First-principles data

HSEsol gives Zn substituting for B in BaInBO3F2 (space group P-62c) (1 in 6) a computed largest Eg near the Fermi energy of 3.927 eV, a computed energy gap between occupied and unoccupied states of 0.000 eV, a total spin moment per cell of 1 μB and a max. atomic spin moment ms of 0.213 μB.